Computed values

Compound, Space group, System, Method, Remark, ΔEf [eV per atom]
ordered TiTaSi1.5Ge0.5, "Pm, #6", -, rev-vdW-DF2, doubtful: it includes the strain energy of another functional's geometry, -0.35
Li2MgAg, P4/mmm, 1 + 1 superlattice, GGA-PBE, -, -0.17
CrFeTe2, "Pmmn, #59", 2:2 superlattice, SevenNet-l3i5 (machine-learned potential), -, 0.01
CoCu2Ni2Rh, "Pmm2, #25", 1:1 superlattice, GGA-PBEsol, -, 0.10
Cu3IrNiPt, "P3m1, #156", 2:2 superlattice, r2SCAN meta-GGA, doubtful: it includes the strain energy of another functional's geometry, 0.06
ordered Hf0.5Zr0.5CrCN, "P3m1, #156", 1:1 superlattice, r2SCAN meta-GGA, not the ground state; doubtful: it includes the strain energy of another functional's geometry, -0.53
ordered PbS0.5Se0.5, "P3m1, #156", -, vdW-DF-cx, doubtful: it includes the strain energy of another functional's geometry, -0.60
CoCu2Ni4Pt, "P3m1, #156", 1:1 superlattice, GGA-PBEsol, -, 0.07
MoNbSe4, "Cm, #8", -, optB88-vdW, -, -0.75
ordered HfSn0.5Si0.5O4, "I-4m2, #119", -, GGA-PBE, -, -2.75
MoN4Nb2Ti, "P-3m1, #164", 2:2 superlattice, MACE-MPA-0 (machine-learned potential), -, -0.97
As2In3P, "Imm2, #44", -, DFT-LDA, -, -0.22
Bi2Se2Te, -, freestanding sheet, r²SCAN+D3(BJ), -, -0.29
BaBrP, "Cc, #9", -, r2SCAN meta-GGA, doubtful: it includes the strain energy of another functional's geometry, -1.08
BCo2FeSn, "P4/mmm, #123", -, PET-OMat-S (machine-learned potential), -, -0.08
MoSSeTi, "P3m1, #156", -, PET-OMAD-S (machine-learned potential), -, -0.86